- ordered TiIn0.5Al0.5 (space group P4/mmm, tetragonal), ε_biax = +1.6% in the (100) plane, all other strains zero: r2SCAN average distance from each atom to its closest neighbor 2.851 Å, shortest bond length from In to its first coordination sphere 2.895 Å, longest center-to-vertex distance in the In coordination polyhedron 3.085 Å
- PtSnTi2S8 (space group P2/m, monoclinic), ε_biax = +1% in the (001) plane, all other strains zero: r2SCAN+D3(BJ) average distance from each atom to its closest neighbor 2.441 Å, shortest bond length from Sn to its first coordination sphere 2.521 Å, longest center-to-vertex distance in the Sn coordination polyhedron 2.577 Å
- ordered In0.5Ga1.5Al2NAs3 (space group Cm, monoclinic), fixed InGa3Al4N2P6 cell: r2SCAN average distance from each atom to its closest neighbor 2.236 Å, average nearest-neighbor distance at the 4-coordinate As site 2.361 Å
- AuAg3Pd4Pt (space group Imm2, orthorhombic), [001]–[100] shear strain: +3.38%: r2SCAN average distance from each atom to its closest neighbor 2.769 Å, shortest bond length from Ag to its first coordination sphere 2.770 Å, longest center-to-vertex distance in the Ag coordination polyhedron 2.907 Å
- Ga3Co2Hf3 (space group P-62m, hexagonal), fixed Ti3Co2Ga3 cell: r2SCAN average distance from each atom to its closest neighbor 2.536 Å, average nearest-neighbor distance at the 12-coordinate Hf site 2.730 Å
- Zn2SnCdO4 (space group Imm2, orthorhombic), fixed MgSnZn2O4 cell: rev-vdW-DF2 average distance from each atom to its closest neighbor 2.055 Å, average nearest-neighbor distance at the 4-coordinate Cd site 2.244 Å
- V3GeN (space group Cmcm, orthorhombic), ε_biax = +3.6% in the (001) plane, all other strains zero: r2SCAN average distance from each atom to its closest neighbor 2.133 Å, shortest bond length from V to its first coordination sphere 1.970 Å, longest center-to-vertex distance in the V coordination polyhedron 2.053 Å
- YI3, 2D sheet: PBEsol average distance from each atom to its closest neighbor 3.077 Å, thickness between the outermost atoms 4.689 Å, lattice parameter a 4.117 Å, lattice constant b 9.723 Å, average nearest-neighbor distance at the 8-coordinate Y site 3.157 Å
- C6H4ClNO (space group P21), +2% biaxial strain in the (100) plane, other dimensions held: r2SCAN+D3(BJ) average distance from each atom to its closest neighbor 1.201 Å, shortest bond length from N to its first coordination sphere 1.220 Å, longest center-to-vertex distance in the N coordination polyhedron 1.220 Å
- AgSbGa2S5, 2D sheet, biaxial strain ε_∥ = +2%: r2SCAN average distance from each atom to its closest neighbor 2.396 Å, thickness between the outermost atoms 12.44 Å, shortest bond length from Sb to its first coordination sphere 2.705 Å, longest center-to-vertex distance in the Sb coordination polyhedron 2.816 Å
- PdCo3 (space group P-6m2, hexagonal), fixed Co3Ni cell: PBEsol average distance from each atom to its closest neighbor 2.370 Å, average nearest-neighbor distance at the 12-coordinate Pd site 2.497 Å
- Cd2As3I (space group C2/c, monoclinic), ε_biax = +2% in the (010) plane, all other strains zero: r2SCAN average distance from each atom to its closest neighbor 2.631 Å, shortest bond length from Cd to its first coordination sphere 2.707 Å, longest center-to-vertex distance in the Cd coordination polyhedron 3.030 Å